[LDA] AgPdAl2 (Fm-3m) (remark: doubtful: it includes the strain energy of another functional's geometry): ΔE_f = -0.5 eV atom⁻¹
[rVV10] ZrW3Te8 (Pm): ΔE_f = -0.1 eV atom⁻¹
[LDA] In3GaScAlN6 (Cm) (remark: doubtful: it includes the strain energy of another functional's geometry): ΔE_f = -0.8 eV atom⁻¹
[PBEsol] Mg2CuZnO4 (Pmmm): ΔE_f = -1.8 eV atom⁻¹
[r2SCAN+rVV10] MgSiP2 (Pna21) (remark: doubtful: it includes the strain energy of another functional's geometry): ΔE_f = -0.5 eV atom⁻¹
[PBEsol] Li2GaAlO4 (C2/m): ΔE_f = -2.4 eV atom⁻¹
[PET-MAD-S 1.6+D3(BJ) (machine-learned potential)] CsKGeF6 (P3m1): ΔE_f = -3.0 eV atom⁻¹
[PBE+D3(BJ)] TaSnSe2S2 (Pm), sheet, 1 layer: ΔE_f = -0.6 eV atom⁻¹
[PBE+D3(BJ)] Ga2Al3As5 (I-4m2) (remark: doubtful: it includes the strain energy of another functional's geometry): ΔE_f = -0.4 eV atom⁻¹
[PET-OMAD-S (machine-learned potential)] ordered AuMg0.5Zn0.5Pt4 (Cm): ΔE_f = -0.2 eV atom⁻¹
[PET-MAD-S 1.6 (machine-learned potential)] Ta2NbN3 (P-62c): ΔE_f = -1.3 eV atom⁻¹
[PET-OMAD-S (machine-learned potential)] TaWMo2S5Se3 (Pm) (remark: doubtful: it includes the strain energy of another functional's geometry): ΔE_f = -0.9 eV atom⁻¹
[PET-OMat-S (machine-learned potential)] ordered W0.25Mo0.75Se0.25Te1.75 (Pm), sheet, 1 layer (remark: doubtful: it includes the strain energy of another functional's geometry): ΔE_f = -0.2 eV atom⁻¹
[MACE-MPA-0 (machine-learned potential)] alpha-SnO (P4/nmm) (remark: doubtful: it includes the strain energy of another functional's geometry): ΔE_f = -1.4 eV atom⁻¹; vs experiment: formation enthalpy -68.4 kcal/mol (single crystal, 298 K)
[LDA] AgCu5I6 (Pm): ΔE_f = -0.3 eV atom⁻¹
[LDA] Mo2Cr2CN3 (P3m1): ΔE_f = -0.7 eV atom⁻¹